wurtzite LiBr was studied in r²SCAN, where its density equals 2.88 g/cm^3, its decomposition energy (negative if stable) equals -922 meV atom⁻¹ and its crystal binding energy relative to isolated atoms equals 3.20 eV atom⁻¹. When LiBr (NaCl type, Fm-3m) is measured, the cohesive energy is 3.23 eV per atom. When LiBr (rock salt, Fm-3m) is measured, the density is 3.47 g/cm³ (295 K, X-ray density).
Within r²SCAN+U, FeF3 in P6/mmm, hexagonal is found to have a density of 3.01 g/cm^3 and a decomposition energy (negative if stable) of 19 meV atom⁻¹. Measurements on FeF3 (hexagonal) find a density of 3.52 g/cm³.
Co2MnSe3 in I-4m2, tetragonal was studied in r²SCAN, where its density equals 5.07 g/cm^3, its decomposition energy (negative if stable) equals 17 meV atom⁻¹ and its crystal binding energy relative to isolated atoms equals 3.88 eV atom⁻¹.
Within r²SCAN, MnFe6PtN2 in I4/mmm is found to have a cell volume per atom of 11.3 Å3/atom.
Lu2CBr in P63/mmc, hexagonal was studied in r²SCAN, where its cell volume per atom equals 19.1 Å3/atom.
Within r²SCAN+U, CoFeO3 in R3c, rhombohedral is found to have an epitaxial strain on cobalt (0001) at the optimal symmetry-conserving lattice match of 0.0 %.
Ca9Sb4As2O2 in I4/m, tetragonal was studied in r²SCAN+rVV10, where its net magnetization equals 0.00 Bohr magnetons per atom.
BaAl(BO3)F2 in P-62c, hexagonal (gap: HSE06) was studied in the Bethe-Salpeter equation (on r²SCAN's bands, from HSE06's gap), where its E_opt (lowest bright exciton, band gap from HSE06) equals 7.51 eV.